Relaxed structures from a DFT study of cyclo[CH(O)CHCHCHCHCH] adsorbed on Ir(100)

They can include metastable forms and reference structures, such as a clean host or a free molecule. Learned potentials proposed many of the starting structures, and made any amorphous part.

A slab (C6H6Ir80O), relaxed in rev-vdW-DF2 with the first 48 atoms held:
93
Lattice="10.9144 0 0 0 10.9144 0 0 0 25" pbc="T T F"
Ir 0 0 6
Ir 2.729 0 6
Ir 5.457 0 6
Ir 8.186 0 6
Ir 0 2.729 6
Ir 2.729 2.729 6
Ir 5.457 2.729 6
Ir 8.186 2.729 6
Ir 0 5.457 6
Ir 2.729 5.457 6
Ir 5.457 5.457 6
Ir 8.186 5.457 6
Ir 0 8.186 6
Ir 2.729 8.186 6
Ir 5.457 8.186 6
Ir 8.186 8.186 6
Ir 1.364 1.364 7.929
Ir 4.093 1.364 7.929
Ir 6.822 1.364 7.929
Ir 9.55 1.364 7.929
Ir 1.364 4.093 7.929
Ir 4.093 4.093 7.929
Ir 6.822 4.093 7.929
Ir 9.55 4.093 7.929
Ir 1.364 6.822 7.929
Ir 4.093 6.822 7.929
Ir 6.822 6.822 7.929
Ir 9.55 6.822 7.929
Ir 1.364 9.55 7.929
Ir 4.093 9.55 7.929
Ir 6.822 9.55 7.929
Ir 9.55 9.55 7.929
Ir 0 0 9.859
Ir 2.729 0 9.859
Ir 5.457 0 9.859
Ir 8.186 0 9.859
Ir 0 2.729 9.859
Ir 2.729 2.729 9.859
Ir 5.457 2.729 9.859
Ir 8.186 2.729 9.859
Ir 0 5.457 9.859
Ir 2.729 5.457 9.859
Ir 5.457 5.457 9.859
Ir 8.186 5.457 9.859
Ir 0 8.186 9.859
Ir 2.729 8.186 9.859
Ir 5.457 8.186 9.859
Ir 8.186 8.186 9.859
Ir 1.361 1.375 11.808
Ir 4.085 1.362 11.822
Ir 6.818 1.373 11.813
Ir 9.547 1.378 11.792
Ir 1.386 4.084 11.849
Ir 4.095 4.096 11.835
Ir 6.802 4.079 11.848
Ir 9.55 4.1 11.811
Ir 1.38 6.825 11.84
Ir 6.814 6.82 11.832
Ir 9.55 6.81 11.812
Ir 1.357 9.531 11.818
Ir 4.085 9.548 11.82
Ir 6.837 9.534 11.8
Ir 9.551 9.541 11.795
Ir 4.094 6.845 11.851
Ir 2.655 0.031 13.639
Ir 5.501 0 13.608
Ir 10.873 0.003 13.611
Ir 8.204 2.725 13.64
Ir 10.897 2.727 13.64
Ir 8.191 5.457 13.645
Ir 10.912 5.458 13.646
Ir 8.206 8.189 13.636
Ir 10.89 8.185 13.637
Ir 8.213 10.912 13.614
Ir 2.698 2.728 13.716
Ir 5.505 2.706 13.723
Ir 2.734 5.455 13.657
Ir 5.461 5.455 13.655
Ir 2.726 8.196 13.736
Ir 5.484 8.206 13.697
O 4.142 2.249 15.316
C 5.265 0.008 15.664
C 2.777 0.256 15.714
C 5.105 9.433 15.674
C 3.774 8.833 15.763
C 2.645 9.718 15.763
C 4.097 0.933 16.007
H 6.202 0.33 16.136
H 1.911 0.798 16.108
H 1.676 9.32 16.071
H 5.916 8.893 16.175
H 3.689 7.877 16.285
H 4.152 1.229 17.074

A slab (C6H6Ir80O), relaxed in rev-vdW-DF2 with the first 48 atoms held:
93
Lattice="10.9144 0 0 0 10.9144 0 0 0 25" pbc="T T F"
Ir 0 0 6
Ir 2.729 0 6
Ir 5.457 0 6
Ir 8.186 0 6
Ir 0 2.729 6
Ir 2.729 2.729 6
Ir 5.457 2.729 6
Ir 8.186 2.729 6
Ir 0 5.457 6
Ir 2.729 5.457 6
Ir 5.457 5.457 6
Ir 8.186 5.457 6
Ir 0 8.186 6
Ir 2.729 8.186 6
Ir 5.457 8.186 6
Ir 8.186 8.186 6
Ir 1.364 1.364 7.929
Ir 4.093 1.364 7.929
Ir 6.822 1.364 7.929
Ir 9.55 1.364 7.929
Ir 1.364 4.093 7.929
Ir 4.093 4.093 7.929
Ir 6.822 4.093 7.929
Ir 9.55 4.093 7.929
Ir 1.364 6.822 7.929
Ir 4.093 6.822 7.929
Ir 6.822 6.822 7.929
Ir 9.55 6.822 7.929
Ir 1.364 9.55 7.929
Ir 4.093 9.55 7.929
Ir 6.822 9.55 7.929
Ir 9.55 9.55 7.929
Ir 0 0 9.859
Ir 2.729 0 9.859
Ir 5.457 0 9.859
Ir 8.186 0 9.859
Ir 0 2.729 9.859
Ir 2.729 2.729 9.859
Ir 5.457 2.729 9.859
Ir 8.186 2.729 9.859
Ir 0 5.457 9.859
Ir 2.729 5.457 9.859
Ir 5.457 5.457 9.859
Ir 8.186 5.457 9.859
Ir 0 8.186 9.859
Ir 2.729 8.186 9.859
Ir 5.457 8.186 9.859
Ir 8.186 8.186 9.859
Ir 1.356 1.383 11.815
Ir 4.087 1.368 11.82
Ir 6.836 1.381 11.801
Ir 9.551 1.373 11.795
Ir 1.381 4.089 11.842
Ir 6.813 4.094 11.835
Ir 9.551 4.104 11.813
Ir 4.095 6.819 11.835
Ir 6.802 6.835 11.849
Ir 9.55 6.814 11.812
Ir 1.36 9.538 11.807
Ir 6.82 9.54 11.811
Ir 9.548 9.536 11.792
Ir 4.087 9.552 11.82
Ir 4.094 4.07 11.853
Ir 1.386 6.831 11.85
Ir 8.214 0.001 13.613
Ir 8.207 2.725 13.636
Ir 10.89 2.728 13.637
Ir 8.191 5.457 13.646
Ir 10.911 5.456 13.647
Ir 8.204 8.189 13.64
Ir 10.897 8.188 13.64
Ir 2.66 10.889 13.627
Ir 5.504 10.912 13.605
Ir 10.876 10.912 13.611
Ir 2.718 2.717 13.736
Ir 5.485 2.709 13.703
Ir 2.733 5.461 13.658
Ir 5.46 5.46 13.656
Ir 2.697 8.192 13.718
Ir 5.502 8.208 13.723
O 4.129 8.682 15.316
C 5.16 1.475 15.685
C 2.791 10.712 15.699
C 5.285 10.899 15.663
C 2.694 1.259 15.76
C 3.85 2.106 15.779
C 4.095 10.003 16.002
H 1.741 1.675 16.093
H 1.914 10.195 16.107
H 6.215 10.549 16.129
H 5.99 1.997 16.173
H 3.786 3.073 16.279
H 4.136 9.708 17.071

A slab (C6H6Ir80O), relaxed in rev-vdW-DF2 with the first 48 atoms held:
93
Lattice="10.9144 0 0 0 10.9144 0 0 0 25" pbc="T T F"
Ir 0 0 6
Ir 2.729 0 6
Ir 5.457 0 6
Ir 8.186 0 6
Ir 0 2.729 6
Ir 2.729 2.729 6
Ir 5.457 2.729 6
Ir 8.186 2.729 6
Ir 0 5.457 6
Ir 2.729 5.457 6
Ir 5.457 5.457 6
Ir 8.186 5.457 6
Ir 0 8.186 6
Ir 2.729 8.186 6
Ir 5.457 8.186 6
Ir 8.186 8.186 6
Ir 1.364 1.364 7.929
Ir 4.093 1.364 7.929
Ir 6.822 1.364 7.929
Ir 9.55 1.364 7.929
Ir 1.364 4.093 7.929
Ir 4.093 4.093 7.929
Ir 6.822 4.093 7.929
Ir 9.55 4.093 7.929
Ir 1.364 6.822 7.929
Ir 4.093 6.822 7.929
Ir 6.822 6.822 7.929
Ir 9.55 6.822 7.929
Ir 1.364 9.55 7.929
Ir 4.093 9.55 7.929
Ir 6.822 9.55 7.929
Ir 9.55 9.55 7.929
Ir 0 0 9.859
Ir 2.729 0 9.859
Ir 5.457 0 9.859
Ir 8.186 0 9.859
Ir 0 2.729 9.859
Ir 2.729 2.729 9.859
Ir 5.457 2.729 9.859
Ir 8.186 2.729 9.859
Ir 0 5.457 9.859
Ir 2.729 5.457 9.859
Ir 5.457 5.457 9.859
Ir 8.186 5.457 9.859
Ir 0 8.186 9.859
Ir 2.729 8.186 9.859
Ir 5.457 8.186 9.859
Ir 8.186 8.186 9.859
Ir 1.371 1.374 11.83
Ir 4.091 1.373 11.841
Ir 6.818 1.353 11.831
Ir 9.55 1.357 11.809
Ir 1.37 4.081 11.837
Ir 4.077 4.095 11.81
Ir 6.842 4.07 11.794
Ir 9.563 4.083 11.801
Ir 1.362 6.817 11.809
Ir 4.087 6.824 11.828
Ir 6.82 6.837 11.819
Ir 9.55 6.83 11.797
Ir 1.366 9.56 11.806
Ir 9.536 9.559 11.808
Ir 4.116 9.536 11.851
Ir 6.795 9.532 11.866
Ir 2.723 0 13.645
Ir 8.189 0.002 13.644
Ir 10.913 0 13.639
Ir 8.205 2.727 13.637
Ir 10.898 2.726 13.642
Ir 5.509 5.419 13.577
Ir 8.214 5.454 13.61
Ir 10.887 5.464 13.624
Ir 2.671 8.231 13.627
Ir 8.209 8.18 13.645
Ir 10.896 8.191 13.628
Ir 5.456 0.006 13.669
Ir 2.752 2.749 13.722
Ir 5.466 2.759 13.69
Ir 2.691 5.528 13.727
Ir 5.432 8.124 13.78
C 5.449 5.124 15.635
C 3.522 3.428 15.716
C 4.98 3.695 15.661
O 4.952 7.564 15.652
C 2.633 4.584 15.787
C 3.092 5.952 15.792
H 6.466 5.224 16.042
H 1.599 4.388 16.083
C 4.545 6.269 16.11
H 2.383 6.687 16.19
H 3.229 2.557 16.314
H 5.589 3.024 16.284
H 4.623 6.363 17.218

A slab (C6H6Ir80O), relaxed in rev-vdW-DF2 with the first 48 atoms held:
93
Lattice="10.9144 0 0 0 10.9144 0 0 0 25" pbc="T T F"
Ir 0 0 6
Ir 2.729 0 6
Ir 5.457 0 6
Ir 8.186 0 6
Ir 0 2.729 6
Ir 2.729 2.729 6
Ir 5.457 2.729 6
Ir 8.186 2.729 6
Ir 0 5.457 6
Ir 2.729 5.457 6
Ir 5.457 5.457 6
Ir 8.186 5.457 6
Ir 0 8.186 6
Ir 2.729 8.186 6
Ir 5.457 8.186 6
Ir 8.186 8.186 6
Ir 1.364 1.364 7.929
Ir 4.093 1.364 7.929
Ir 6.822 1.364 7.929
Ir 9.55 1.364 7.929
Ir 1.364 4.093 7.929
Ir 4.093 4.093 7.929
Ir 6.822 4.093 7.929
Ir 9.55 4.093 7.929
Ir 1.364 6.822 7.929
Ir 4.093 6.822 7.929
Ir 6.822 6.822 7.929
Ir 9.55 6.822 7.929
Ir 1.364 9.55 7.929
Ir 4.093 9.55 7.929
Ir 6.822 9.55 7.929
Ir 9.55 9.55 7.929
Ir 0 0 9.859
Ir 2.729 0 9.859
Ir 5.457 0 9.859
Ir 8.186 0 9.859
Ir 0 2.729 9.859
Ir 2.729 2.729 9.859
Ir 5.457 2.729 9.859
Ir 8.186 2.729 9.859
Ir 0 5.457 9.859
Ir 2.729 5.457 9.859
Ir 5.457 5.457 9.859
Ir 8.186 5.457 9.859
Ir 0 8.186 9.859
Ir 2.729 8.186 9.859
Ir 5.457 8.186 9.859
Ir 8.186 8.186 9.859
Ir 4.094 1.362 11.836
Ir 6.801 1.378 11.85
Ir 9.55 1.357 11.812
Ir 1.36 4.08 11.807
Ir 4.089 4.095 11.82
Ir 6.821 4.082 11.81
Ir 9.548 4.078 11.792
Ir 1.354 6.84 11.812
Ir 4.089 6.827 11.82
Ir 6.836 6.839 11.802
Ir 9.551 6.83 11.794
Ir 1.382 9.545 11.843
Ir 6.811 9.55 11.837
Ir 9.551 9.561 11.813
Ir 1.386 1.374 11.851
Ir 4.094 9.528 11.855
Ir 8.191 0.001 13.646
Ir 10.911 0 13.647
Ir 8.204 2.732 13.64
Ir 10.897 2.731 13.641
Ir 2.664 5.437 13.618
Ir 5.507 5.453 13.605
Ir 8.215 5.458 13.613
Ir 10.878 5.455 13.611
Ir 8.208 8.182 13.636
Ir 10.889 8.184 13.637
Ir 2.733 0.005 13.659
Ir 5.459 0.004 13.657
Ir 2.695 2.739 13.719
Ir 5.498 2.751 13.723
Ir 2.711 8.174 13.735
Ir 5.486 8.168 13.709
O 4.115 3.236 15.316
C 2.802 5.298 15.688
C 5.301 5.425 15.665
C 5.213 6.914 15.698
C 2.742 6.768 15.753
C 3.925 7.577 15.79
C 4.09 4.558 16
H 1.915 4.808 16.105
H 6.223 5.047 16.125
H 1.807 7.204 16.113
H 6.064 7.42 16.166
H 3.882 8.553 16.275
H 4.116 4.265 17.07

A slab (C6H6Ir80O), relaxed in rev-vdW-DF2 with the first 48 atoms held:
93
Lattice="10.9144 0 0 0 10.9144 0 0 0 25" pbc="T T F"
Ir 0 0 6
Ir 2.729 0 6
Ir 5.457 0 6
Ir 8.186 0 6
Ir 0 2.729 6
Ir 2.729 2.729 6
Ir 5.457 2.729 6
Ir 8.186 2.729 6
Ir 0 5.457 6
Ir 2.729 5.457 6
Ir 5.457 5.457 6
Ir 8.186 5.457 6
Ir 0 8.186 6
Ir 2.729 8.186 6
Ir 5.457 8.186 6
Ir 8.186 8.186 6
Ir 1.364 1.364 7.929
Ir 4.093 1.364 7.929
Ir 6.822 1.364 7.929
Ir 9.55 1.364 7.929
Ir 1.364 4.093 7.929
Ir 4.093 4.093 7.929
Ir 6.822 4.093 7.929
Ir 9.55 4.093 7.929
Ir 1.364 6.822 7.929
Ir 4.093 6.822 7.929
Ir 6.822 6.822 7.929
Ir 9.55 6.822 7.929
Ir 1.364 9.55 7.929
Ir 4.093 9.55 7.929
Ir 6.822 9.55 7.929
Ir 9.55 9.55 7.929
Ir 0 0 9.859
Ir 2.729 0 9.859
Ir 5.457 0 9.859
Ir 8.186 0 9.859
Ir 0 2.729 9.859
Ir 2.729 2.729 9.859
Ir 5.457 2.729 9.859
Ir 8.186 2.729 9.859
Ir 0 5.457 9.859
Ir 2.729 5.457 9.859
Ir 5.457 5.457 9.859
Ir 8.186 5.457 9.859
Ir 0 8.186 9.859
Ir 2.729 8.186 9.859
Ir 5.457 8.186 9.859
Ir 8.186 8.186 9.859
Ir 4.084 1.364 11.834
Ir 6.827 1.363 11.8
Ir 1.36 4.069 11.844
Ir 4.081 4.082 11.827
Ir 6.812 4.101 11.802
Ir 9.541 4.099 11.807
Ir 1.367 6.818 11.797
Ir 4.101 6.813 11.8
Ir 6.82 6.824 11.805
Ir 9.543 6.832 11.802
Ir 6.83 9.545 11.805
Ir 1.369 9.555 11.838
Ir 4.088 9.557 11.816
Ir 9.569 9.573 11.832
Ir 1.356 1.353 11.855
Ir 9.575 1.376 11.856
Ir 8.174 0.001 13.636
Ir 5.464 2.731 13.634
Ir 8.142 2.74 13.626
Ir 2.73 5.46 13.636
Ir 5.454 5.457 13.633
Ir 8.176 5.466 13.63
Ir 10.907 5.495 13.617
Ir 2.745 8.133 13.62
Ir 5.463 8.182 13.631
Ir 8.185 8.188 13.634
Ir 10.908 8.16 13.629
Ir 5.5 10.905 13.623
Ir 2.708 2.704 13.727
Ir 10.868 2.797 13.682
Ir 2.807 10.847 13.754
Ir 10.9 10.904 13.822
O 10.907 3.006 15.638
C 2.991 0.807 15.812
C 2.266 2.084 15.758
C 0.873 10.353 15.848
C 2.336 10.442 15.833
C 0.108 0.636 15.886
H 4.045 0.838 16.103
C 0.784 1.973 16.176
H 0.433 9.402 16.164
H 2.898 9.585 16.212
H 10.007 0.587 16.295
H 2.767 2.887 16.32
H 0.755 2.107 17.282
